Computed values

Crystal, Space group, Theory, ΔEf [eV atom⁻¹]
BaPb2As2, R-3m, r2SCAN+rVV10, -0.70